transition-state theory on rev-vdW-DF2//r2SCAN+rVV10 run on amorphous SiO₂ surface with an OH density of 4.1 nm⁻², reaction CoCp(CO)2 → Co(C5H5)(CO)* + CO (CoCp(CO)2 = dicarbonyl(cyclopentadienyl)cobalt), in-plane cell area 1.45 nm², pressure of the gas 10 Pa (remark: this method missed its lab check on sticking probabilities; one patch of a glass that a learned potential made; the slab has a lower form; with estimated vibrations) finished: log10 of the surface reaction rate constant relative to the adsorbed state, k in s⁻¹, T = 250 °C = -7.6
transition-state theory on rev-vdW-DF2//r2SCAN+rVV10 run on clean Ru(0001), reaction Ru(dmbd)(CO)3 → C9H9O3Ru* + H* (by C-H scission; Ru(dmbd)(CO)3 = tricarbonyl(2,3-dimethylbutadiene)ruthenium) at a full inhibitor layer of butylphosphonic acid (bound by BuPO3H2 → PC4H10O3* + ½ H2; 5.7 per nm²), less one molecule per cell,, in-plane cell area 1.57 nm², pressure of the gas 10 Pa (remark: not checked against measurements; from a constrained structure, not a true saddle; the reference layer relaxed to a lower form; with estimated vibrations) finished: log10 of the surface reaction rate constant relative to the adsorbed state, k in s⁻¹, T = 250 °C = -26.3
transition-state theory on ωB97M-V//r2SCAN+rVV10 run on amorphous Si3N4 with 4.3 NH2 and 4.3 NH per nm², reaction N-H* + HfCl4 → N-HfCl3* + HCl at a full inhibitor layer of benzotriazole (bound by benzotriazole + NH2* → C6H4N3* + NH3; 3.4 per nm²), less one molecule per cell,, 1.16 nm² cell, gas at 10 Pa (remark: not checked against measurements; from a constrained structure, not a true saddle; its edge-sharing tetrahedra may be unusually reactive; one patch of a glass that a learned potential made; the slab has a lower form; with estimated vibrations) finished: log10 of the surface reaction rate constant relative to the adsorbed state, k in s⁻¹, T = 250 °C = 0.6
transition-state theory on rev-vdW-DF2//r2SCAN+rVV10 run on clean W(110), reaction [C4H11O3Si]* + Mo(CO)6 → [C4H11O3Si]Mo(CO)5* + CO at a full inhibitor layer of butyltrihydroxysilane (bound by Si(nBu)(OH)3 → SiC4H11O3* + ½ H2; 5.4 per nm²), less one molecule per cell,, in-plane cell area 1.48 nm², pressure of the gas 10 Pa (remark: not checked against measurements; from a constrained structure, not a true saddle; the reference layer relaxed to a lower form; the top may be a constrained point on the way into the layer; with estimated vibrations) finished: log10 of the surface reaction rate constant relative to the adsorbed state, k in s⁻¹, T = 250 °C = -17.6
transition-state theory on optB88-vdW//r2SCAN+rVV10 run on amorphous HfO₂ surface with an OH density of 6.7 nm⁻², reaction HfCl4 → HfCl3* + Cl* at a full inhibitor layer of butylphosphonic acid (bound by BuPO3H2 + OH* → PC4H10O3* + H2O; 3.3 per nm²), in-plane cell area 1.19 nm², pressure of the gas 10 Pa (remark: not checked against measurements; a lower path may exist; from a constrained structure, not a true saddle; one patch of a glass that a learned potential made; the top may be a constrained point on the way into the layer; with estimated vibrations) finished: log10 of the surface reaction rate constant relative to the adsorbed state, k in s⁻¹, T = 250 °C = 4.2
transition-state theory on HSE06-D3(BJ)//r2SCAN+rVV10 run on amorphous Al₂O₃ surface with an OH density of 7.2 nm⁻², reaction O-H* + SiHCl3 → O-SiCl3* + H2, in-plane cell area 1.11 nm², pressure of the gas 10 Pa (remark: r2SCAN+rVV10 missed its lab check on sticking probabilities; a higher saddle may lie on the way; includes a surface proton's move; one patch of a glass that a learned potential made; other bonds change too; the slab has a lower form; with estimated vibrations) finished: log10 of the surface reaction rate constant relative to the adsorbed state, k in s⁻¹, T = 250 °C = 6.6